HSE06 ΔSCF on r2SCAN+rVV10 geometries predicts that a surface Mg atom (bonded to 5 O, and to N of the adsorbate; 0.1 Å above the adsorbate-free surface's top heavy atom; Mg-O 2.03 to 2.31 Å, Mg-adsorbate N 2.45 Å) beside intact adsorbed W(NtBu)2(NMe2)2 on MgO(100) (clean surface) (coverage 0.57 per nm²) (remark: its lab check passed, but had no case like this; its calibration, in a metal, may not carry over) has a core-level Mg 2p3/2 binding energy (from the vacuum level of the adsorbate-free surface, calibrated to one measured line) of 53.83 eV.